First-principles data

We ran HSE06 on the (100) facet of La2STe2 (Cmc21, orthorhombic) (thickness t = 9.0 Å) and found that its calculated minimum direct band gap is 1.843 eV.
When Co2DySi2 (I4/mmm, tetragonal) is calculated with PBEsol, the density of electronic states g(E) within roughly 0.4 eV on either side of the Fermi level is 1.429 states/eV per atom, the near-E_F spin polarization is -56.34 % and the maximum site-projected spin moment is 4.784 μB.
When HfCu2Al (P63/mmc) is calculated with PET-OMat-S (machine-learned potential) (remark: without LO-TO splitting), the highest optical phonon frequency at Γ is 320 cm-1.
When a (001) thin film of Ag5Au6In (~12 Å thick ({110} of the parent tetragonal lattice)) is calculated with PBEsol (remark: doubtful), the density of electronic states g(E) within roughly 0.2 eV on either side of the Fermi level is 0.337 states/eV per atom.
When the (100) surface of GdPd2Si (Pnma) (3.7 Å film) is calculated with PBEsol, the average nearest-neighbor distance is 2.481 Å, the extent of the slab's atomic coordinates along the surface normal is 2.902 Å and the minimum distance between any two atoms is 2.403 Å.
We ran r2SCAN on the (100) facet of Cs2H4Ni (I4/mmm, tetragonal) (thickness t = 9.1 Å) and found that its ionization potential is 3.0 eV.
We ran HISS on the (10-10) facet of ordered PbSnS1.5Se0.5 (R-3m, rhombohedral) (thickness t = 4.8 Å) and found that its calculated band-gap energy is 1.0 eV.
We ran v2-sregTM on Ir3Ta (R-3m, rhombohedral) and found that its density of electronic states g(E) within roughly 0.4 eV on either side of the Fermi level is 0.400 states/eV per atom.
We ran optB88-vdW on Ga incorporated on the Sn sublattice in PbSnTe2 (Amm2, orthorhombic) (substituted fraction x = 1/6) and found that its ΔE_sub is 0.5 eV.
When LiN3 (C2/m, monoclinic) is calculated with BLYP+D3, the calculated band-gap energy is 3.7 eV.
We ran LDA on Pt incorporated on the Ir sublattice (4-fold site) in BaIr2Sn2 (Cmme, orthorhombic) (substituted fraction x = 1/12) and found that its density of electronic states g(E) within roughly 0.4 eV on either side of the Fermi level is 0.649 states/eV per atom.
When the (110) facet of Nb2Ru3Ti (P4/mmm, tetragonal) (thickness t = 6.4 Å) is calculated with r2SCAN, the work function is 4.5 eV.
When cubic Laves phase PuRh2 is calculated with HSE06, the density of electronic states g(E) within roughly 0.4 eV on either side of the Fermi level is 0.982 states/eV per atom, the near-E_F spin polarization is 66.80 % and the maximum site-projected spin moment is 4.914 μB.
We ran mBEEF on the (100) surface of InAl2P2Sb (I-4m2) (8.2 Å film) and found that its electron affinity (EA) is 4.1 eV.
When a neutral Cd-site vacancy (site 3 of 3) in ordered Mg0.25Cd0.75Te (Pm, monoclinic) (32-atom supercell) is calculated with DD-r2SCANH (remark: doubtful), the total magnetization of the cell is 2 μB.
When ordered ReS0.5Se0.5Te (P-1, triclinic) is calculated with HISS, the CBM effective mass is 1.45 m₀.
We ran PBEsol on a (110) thin film of Ru3Sc4Si (about 9 Å thick, orientation given in the ordered crystal's axes, with iridium in place of the outermost ruthenium) (remark: doubtful) and found that its density of electronic states g(E) within roughly 0.2 eV on either side of the Fermi level is 0.711 states/eV per atom.
When Ge3Mg4Sr (P4/mmm, tetragonal) is calculated with TPSS, the calculated band-gap energy is 0.0 eV.
We ran PET-OMat-S (machine-learned potential) on the (001) facet of Mo5Nb6Rh (Immm, orthorhombic) (thickness t = 13.5 Å) and found that its specific surface energy is 2.7 J/m².
We ran OFR2 on the (11-20) facet of Al5CuNi2 (R3m, rhombohedral) (thickness t = 5.6 Å) and found that its work function is 4.3 eV.
When Mo incorporated on the Nb sublattice (next to 1 C and 4 N) in AlCNNb (P3m1, trigonal) (substituted fraction x = 1/12) is calculated with optPBE-vdW (remark: doubtful: it includes the strain energy of another functional's geometry), the ΔE_sub is 1.2 eV.
When O12Sr4TaTi3 (Im-3m, cubic) is calculated with PBEsol, the density of electronic states g(E) within roughly 0.4 eV on either side of the Fermi level is 0.162 states/eV per atom.
We ran vdW-DF-C09 on the (001) facet of Ca2MoN3 (P-1, triclinic) (thickness t = 11.8 Å) and found that its calculated band-gap energy is 1.4 eV.
We ran PBEsol on As incorporated on the Te sublattice (site 1 of 4) in Cd7Se3Te4 (R3m, rhombohedral) (substituted fraction x = 1/12) and found that its ΔE_sub is 1.3 eV.